Computed values

Task: estimate the r²SCAN on HSE06 geometries result for vanadium (V, which isn't a vacancy) on Ga's site in zinc-blende GaAs (F-43m) (charge 0, spin 1, about Td symmetry).
Answer: total net spin on arsenic atoms -0.23 electrons, total net spin on gallium atoms 0.08 electrons and total net spin on vanadium atoms 2.14 electrons